At the DFT (PBEsol) level, tetragonal HgBa2Ca2Cu3O8 [#123] shows a lattice constant a of 3.841 Å, a lattice constant c of 15.96 Å, a density of 6.163 g/cm³, a mean distance to the nearest neighbour of 2.102 Å, a shortest distance from Ba to its first shell of neighbours of 2.719 Å and a longest distance from Ba to its first shell of neighbours of 2.875 Å. Measurements on it find a = 3.85, c = 15.85 Å.
At the DFT (PBEsol) level, monoclinic InGaAlAs3 [#8] shows a shortest distance from As to its first shell of neighbours of 2.449 Å and a longest distance from As to its first shell of neighbours of 2.636 Å.
According to r2SCANh, tetragonal ordered CdS0.4Se0.4Te0.2 [#119] (under uniaxial strain of -1.5% in the [001] direction) has a calculated smallest direct gap of 1.554 eV.
According to PET-OMat-S (machine-learned potential), orthorhombic Ru3RhCo2Al6 [#65] (ε_biax = -0.8% in the (001) plane) has a volume of 12.8 Å³/atom.